r2SCAN predicts that Br trapped at a vacancy of N in MoN [Pnma] (Br next to 6 Mo and 8 N) (remark: rough, from a coarse k-mesh) has a relaxation volume ΔV_rel of 14.3 Å^3. r2SCAN on HSE06 geometries gives a Pd dopant on a Ti site in rutile (O2Ti) (charge -2, spin 1, about D2h symmetry, nucleus: O with 2 Ti at 1.86 Å and 1 Pd at 2.16 Å, 2.16 Å from the atom with the most spin, mean of 4 alike) a CQ(¹⁷O) of -2.64 MHz and a N↑ − N↓ in the atom's Voronoi cell of 0.086 electrons. RPBE on rescaled rev-vdW-DF2 geometries gives substitutional Co at a site 4.6 Å below the Ru(10-10) surface (remark: the same calculation in rev-vdW-DF2 missed its lab check on pure metals; its moment differs between functionals, so its structure may too; a lower magnetic state may have been missed) a substitution energy E_sub (Co from FM bulk Co, Ru to bulk Ru) of 0.33 eV. r2SCAN gives hexagonal Si2Ta [P6222] (C40 structure, in shear on (0001) along [-12-10], other stresses relaxed) a true stress in shear at 20% strain of 22.6 GPa, a true stress in shear at 20.5% strain of 22.6 GPa, a true stress in shear at 21% strain of 22.5 GPa, a true stress in shear at 21.4% strain of 22.4 GPa, a true stress in shear at 21.9% strain of 21.3 GPa and a true stress in shear at 22.8% strain of 9.34 GPa. ωB97X-D3(BJ) gives the gas-phase oxidative addition WCp2 + HF → WHCp2F an interatomic distance of the former F–H bond in the product of 2.40 Å, a Mayer bond index for the cleaved F-H bond in the product of 0.00, a W–F internuclear separation for the product's new bond of 2.01 Å, a Mayer's bond order for the new tungsten-fluorine bond in the reaction product of 0.79, a W–H internuclear separation for the product's new bond of 1.69 Å and a Mayer's bond order for the new tungsten-hydrogen bond in the reaction product of 0.87. r2SCAN on HSE06 geometries gives the complex formed by a Si dopant on a Zr site and a Sr dopant on a Zr site in monoclinic O2Zr (charge -1, spin 1/2, about C1 symmetry, nucleus: Zr with 7 O at 2.07 to 2.28 Å, 2.17 Å from the atom with the most spin) (remark: this charge is never the stable one; the isotropic part lacks core polarization; in a test radical the isotropic part was over 25% off the all-electron value) a b(⁹¹Zr) (axial hf coupling, A∥ = a + 2b) of -1.61 MHz. RPBE ΔSCF on r2SCAN+rVV10 geometries predicts that an O atom (in C3NiO3; bonded to C) of the adsorbed product of the step Ni(CO)4 → Ni(CO)3* + CO* on clean W(110) surface (coverage 0.88 per nm²) (remark: its lab check passed, but had no case like this; the product may have lower forms; a charge-transfer final state, so the main line may lie higher) has an O 1s core-level binding energy relative to EF (calibrated against one experimental peak) of 532.61 eV. DD-PBE0 on HSE06 geometries predicts that the complex formed by a native O interstitial and a native O interstitial in cubic O3Y2 [Ia-3] (charge +1, spin 1/2, about C1 symmetry, nucleus: O with 1 O at 1.46 Å and 3 Y at 2.23 to 2.43 Å, part of the defect, 2.72 Å from the atom with the most spin) has a ¹⁷O isotropic hyperfine coupling constant of 2.41 MHz, a ¹⁷O anisotropic HFCC A_aniso (A∥ = A_iso + 2A_aniso) of -0.75 MHz, a CQ(¹⁷O) of -18.1 MHz and a N↑ − N↓ in the atom's Voronoi cell of 0.003 electrons. RPBE//r2SCAN+rVV10 gives the reaction O-H* + InMe3 → O-InMe2* + CH4 (first ligand exchange) on α-quartz SiO2(0001) at a geminal silanol density of 9.7 nm⁻² (1.44 nm² cell) (remark: r2SCAN+rVV10 missed its lab check on barriers) a ΔE‡ (from the adsorbed state) of 0.45 eV, an apparent barrier referenced to separated reactants of 0.80 eV, a ΔE‡_rev (adsorbed products) of 1.85 eV and an overall reaction barrier, maximum energy rise from any state to a subsequent state, including product desorption of 0.80 eV. r2SCAN+rVV10 predicts that Ge(111), with one Cl on each top Ge atom, after adsorbing 3.2 Cl per nm² (1.25 nm² cell) (remark: a rebuilt layer, which a real surface needn't reach) has a total number of ruptured back bonds in the cell of 3. r2SCAN molecular dynamics predicts that one impact of a neutral 25 eV Ar atom on fluorinated monoclinic HfO2(-111) at a coverage of 18.3 F nm⁻² (incident at 55° from the normal, on a line that passes 1.61 Å from F 1.2 Å above the top and 1.79 Å from F 0.3 Å above the top, slab at 0 K, depths below the host's highest atom, negative above it) (remark: one trajectory, not a mean) has a ΔPE at 36.9 fs of 4.14 eV, a ΔPE at 43.4 fs of 4.88 eV, a ΔPE at 53.5 fs of 9.37 eV, a ΔPE at 83.9 fs of 12.86 eV, a ΔPE at 113.8 fs of 9.98 eV and a ΔPE at 137.8 fs of 8.32 eV. HSE06//r2SCAN+rVV10 predicts that the removal of one surface atom as In(g) on O/InP(110) with 4.1 O atoms nm⁻² adsorbed on the originally clean surface (1.47 nm² cell) (remark: not checked against measurements; a rebuilt layer, which a real surface needn't reach; an upper bound) has a removal energy at the easiest site found, with any ligands taken from the surface of 3.02 eV. PBEsol on HSE06 geometries predicts that Ca on Ga's site next to Li on Ga's site in β-Ga2O3 [C2/m] (charge 0, spin 1/2, on the Ga site with 4 O at a mean 1.84 Å and the Ga site with 6 O at a mean 2.00 Å, about C1 symmetry, nucleus: Ga with 4 O at 1.79 to 2.00 Å, 2.77 Å from the atom with the most spin) (remark: the isotropic part lacks core polarization) has a ⁶⁹Ga isotropic hyperfine coupling of -28.6 MHz and an anisotropic part (A∥ − a_iso)/2 of the ⁶⁹Ga hyperfine interaction of 1.53 MHz. r2SCAN on r2SCAN+rVV10 geometries predicts that the reaction Ta-N + H2 → Ta-H + H-N of one molecule with one Ta-N bond in amorphous Ta3N5 (at one 2.01 Å bond picked as typical, with the attacked Ta bonded to 6 N, and the leaving N to 4 Ta at angles of 87°, 94° and 152° to the bond) (remark: the same calculation in r2SCAN+rVV10 missed its lab check on reaction energies; a learned potential made the glass; other bonds change too; the search is unsure in glasses with a metal; the attacked bond doesn't fully break) has an energy of the product minus that of the free molecule plus the empty glass of 1.27 eV. HSE06-D3(BJ)//r2SCAN+rVV10 predicts that the reaction In(CH3)2* → InCH3* + CH3* (decomposition of an adsorbed fragment; the group's CH3 moves to a surface As atom that is bonded to its site, and its In atom bonds to a surface As atom that is two bonds from its site) at a threefold atom at the trench's edge and the dimer atom that it bears (Ga-CH3 and As-In(CH3)2) on otherwise clean GaAs(001)-β2(2×4) (2.55 nm² cell) (remark: not checked against measurements; the surface rearranged as it relaxed) has a reaction energy to the product at the most stable site found of -0.22 eV. r2SCAN predicts that a Zn atom (bonded to 5 O; 3.82 Å from the defect) at interstitial H (charge -1; as H on metal; nearest metals Zn at 1.6 Å, Zn at 1.9 Å, In at 2.2 Å, Zn at 3.0 Å and Zn at 3.1 Å) in amorphous In-Zn-O with In:Zn = 1:3 (remark: such values missed their lab check; a learned potential made the glass; usually not the lowest form at this charge) has a ⁶⁷Zn quadrupolar coupling constant C_Q of 17.5 MHz and an EFG tensor asymmetry of 0.59. r2SCAN+rVV10 gives a shorted capacitor of tetragonal (P4mm) PbTiO3 (001) on SrO-ended SrRuO3(001) and under Ir(001) (17 cation planes thick, ending in TiO2, cubic perovskite SrRuO3 and fcc Ir strained to fit the film, abrupt single-domain model, polarized away from the top interface, reached by spontaneous reversal from the opposite polarity, planes counted from the interface that the polarization points away from) (remark: not checked against measurements) a polar cation–anion offset (out of plane, cation plane no. 1) of 0.23 Å, a polar cation–anion offset (out of plane, cation plane no. 2) of 0.36 Å, a polar cation–anion offset (out of plane, cation plane no. 3) of 0.28 Å, a polar cation–anion offset (out of plane, cation plane no. 4) of 0.36 Å, a polar cation–anion offset (out of plane, cation plane no. 5) of 0.28 Å and a polar cation–anion offset (out of plane, cation plane no. 6) of 0.36 Å. HSE06 + one-dimensional multiphonon theory gives Y on Si's site in 4H-SiC [P63mc] (on the quasi-cubic site of Si, net spin 1 μB at charge 0 and 0 μB at charge -1) (remark: from an extrapolated curve; other routes probably dominate; such values missed their lab check badly, and real capture can be far faster) a direct MPE hole capture cross section at 300 K (initial charge -1) of 9.1e-15 cm², a direct MPE hole capture cross section at 150 K (initial charge -1) of 1.3e-14 cm², a direct MPE hole capture cross section at 450 K (initial charge -1) of 8.6e-15 cm², a hole capture coefficient Cp at 300 K by direct multiphonon capture, initial charge state -1 of 8.3e-08 cm³/s and an activation energy of the hole capture cross section near 300 K for charge state -1 of -0.01 eV. r2SCAN+rVV10//rev-vdW-DF2 predicts that the dissociation of adsorbed CH3CH(CH3)OH into adsorbed CH3CH(CH2)OH and H on CH2CHCH2-precovered Mo(110) (2.7 CH2CHCH2 per nm²) (1.12 nm² cell) (remark: the same calculation in rev-vdW-DF2 missed its lab check on clean surfaces' barriers; any barrier to entering the layer is left out) has a saddle-point energy with respect to the gaseous reactant of 0.22 eV. transition-state theory with Eckart tunneling on ωB97M-V//ωB97X-D3(BJ) predicts that the gas-phase ligand-exchange reaction Co(acac)2 + SiH2Cl2 → Co(acac)Cl + SiH2ClOC(CH3)(CHC(CH3)(O)) (acac: acetylacetonate) (remark: not checked against measurements) has a log10(k∞/cm³ molecule⁻¹ s⁻¹) at 100 °C of -18.9, a log10(k∞/cm³ molecule⁻¹ s⁻¹) at 200 °C of -18.2, a log10(k∞/cm³ molecule⁻¹ s⁻¹) at 300 °C of -17.7 and a log10(k∞/cm³ molecule⁻¹ s⁻¹) at 400 °C of -17.3. LAK on r2SCAN geometries predicts that an O atom (bonded to 3 Ga; 3.33 Å from the defect) at interstitial H (charge +1; as a hydroxyl; nearest metals Ga at 2.3 Å, Ga at 2.7 Å, In at 2.7 Å, Ga at 2.8 Å and Ga at 2.9 Å) in amorphous In-Ga oxide (In:Ga = 1:2) (remark: such values missed their lab check; a learned potential made the glass; includes a lasting rearrangement of the glass) has a ¹⁷O quadrupole coupling constant (C_Q) of 6.30 MHz. ωB97M-V//ωB97X-D3(BJ) gives the pre-reactive complex for the protonolysis reaction Sn(CH3O)3Cl + CH3OH → Sn(CH3O)4 + HCl in the gas phase (singlet) (remark: not checked against measurements) a ΔH_298 with respect to the isolated reactants of -51.1 kJ mol⁻¹. ωB97M-V//r2SCAN+rVV10 gives the reaction Mn* + 2 Cl* + 2 CH3OH(g) → Mn vacancy + Mn(OCH3)2(g) + 2 HCl(g) at a top Mn atom (originally bonded to 5 Cl) on MnCl2 surface with (10-14) orientation (1.58 nm² cell) (remark: r2SCAN+rVV10 missed its lab check on which materials etch) a total reaction energy per atom removed of 5.01 eV. RPBE ΔSCF on r2SCAN+rVV10 geometries predicts that a surface Cu atom (bonded to 9 Cu, and to Ta of the adsorbate; 0.1 Å below the adsorbate-free surface's top heavy atom) beside the adsorbed product of the step TaCl5 → TaCl4* + Cl* on clean Cu(111) surface (coverage 1.14 per nm²) (remark: its lab check passed, but had no case like this; the product may have lower forms) has a Cu 2p3/2 core-level binding energy relative to EF (calibrated against one experimental peak) of 933.22 eV and an EB(Cu 2p3/2) − EB(substrate Cu 2p3/2) of 0.41 eV. rev-vdW-DF2//r2SCAN+rVV10 predicts that the etch step (*Si)2(*SiH)Si(OH) + HBr(g) → (*Si)2SiBr(OH) + *SiH2 (HBr breaking the Si-Si dimer bond) on Si(100)-(2×1) with mixed OH/H termination, one OH and one H on every dimer, all OH on a common side of the row (1.18 nm² cell) (remark: not checked against measurements; a proton is already shared or passed in the adsorbed state; the surface is metastable, as it has a lower form) has an adsorption energy of the unreacted molecule (negative = exothermic) of -0.48 eV. DD-PBE0 on HSE06 geometries predicts that the complex formed by a Li dopant on an Al site and an O dopant on a N site in AlN (charge 0, spin 1/2, about Cs symmetry, nucleus: N with 4 Al at 1.89 to 1.91 Å, 2.89 Å from the atom with the most spin, mean of 2 alike) has a ¹⁴N Fermi contact hyperfine constant of 3.38 MHz, a ¹⁴N anisotropic hyperfine constant b (A∥ = a + 2b) of 2.53 MHz, a ¹⁴N quadrupole coupling constant e²qQ/h of 0.22 MHz and a N↑ − N↓ in the atom's Voronoi cell of 0.044 electrons. r2SCAN+rVV10 gives the reaction N-H* + LaCp3 → N-La(C5H5)2* + CpH (first ligand exchange) on (0001) surface of β-Si3N4 covered with NH2 (6.0 nm⁻²) and NH (6.0 nm⁻²) (1.50 nm² cell) a highest occupied level of the slab relative to the vacuum level before the reaction of -4.24 eV, a pre-reaction slab LUMO (vs. vacuum) of -0.54 eV, a vacuum-aligned highest occupied eigenvalue of the slab in the final state without any gas-phase product of -5.07 eV and an E_LUMO of the reacted slab vs. vacuum (any gas-phase product removed) of -1.46 eV. HISS gives P on Si's site near the interface of nitrided SiO2 on 4H-SiC(11-20) (2.2 Å into the 4H-SiC from interface 1) (remark: one site in one model; shallow levels aren't counted) a stable charge state q for all Fermi levels in the 4H-SiC gap of 1 e. optB88-vdW//rev-vdW-DF2 gives the reaction 2 Ni(CH2CHCH2)2(g) + 3 Al(CH3)3(g) → Ni2Al3(s) + 4 CH3CHCH2(g) + 13/4 C2H4(g) + 5/2 CH4(g) (remark: this method missed its lab check, putting depositions too far uphill) an electronic contribution to the reaction energy of -4.50 eV, a free energy of reaction, ΔGr, at 200 °C and a partial pressure of 1 bar for each gas of -6.87 eV, a free energy of reaction, ΔGr, at 300 °C and a partial pressure of 1 bar for each gas of -7.38 eV and a free energy of reaction, ΔGr, at 400 °C and a partial pressure of 1 bar for each gas of -7.87 eV. HSE06+D3(BJ) gives an O-vacancy defect close to the Al2O3 (amorphous)/SnO(001) heterointerface (0.8 Å into the amorphous Al2O3 from interface 2, at a site bonded to 2 Al) (remark: one site in one model; one charge is only metastable; this method missed its lab check) a (+1/0) charge transition level above the VBM of SnO of -0.38 eV, a conduction band minimum of SnO minus the (+1/0) charge transition level of 0.62 eV, a (+1/0) charge transition level above the VBM of amorphous Al2O3 of 2.99 eV and an Ec − E(+1/0), amorphous Al2O3 of 2.45 eV. r2SCAN+rVV10 predicts that wurtzite Al0.75Sc0.25N with Ca on 8.33% of the cation sites and Hf on 8.33% of the cation sites (stress-free, one quasi-random Al28Sc12Hf4Ca4N48 cell, uniform polarization reversal through the layered hexagonal structure) has a volume per cation at the transition state of 23.12 Å^3, a c/a ratio at the saddle point of 1.272 and a calculated energy band gap (at the transition state) of 1.86 eV. RPBE on rescaled r2SCAN geometries predicts that cleavage on the (100) plane of ZrAl3 [I4/mmm] (D023 structure, cut between atomic planes 2.00 Å apart, with Zr and Al outermost on both sides) (remark: not checked against measurements) has a relaxed W_sep (1×1 cell, total for the two surfaces) of 3.08 J m-2, a rigid decohesion energy (sum over both surfaces, no relaxation) of 3.14 J m-2 and a critical stress σc for rigid cleavage, estimated at the r²SCAN peak-stress opening of 22.3 GPa.